| Formula | Symmetry | Theory | Remark | Electronic DOS in a window of about ±0.4 eV centered on the Fermi energy [states/eV per atom] |
|---|---|---|---|---|
| B2 IrAl | - | rev-vdW-DF2 | doubtful | 0.331 |
| Cl4 Cs2 I2 Ta1 | I4/mmm, tetragonal | HSE06 | doubtful: a missing or small moment may come from starting with too little spin, or none | 0.595 |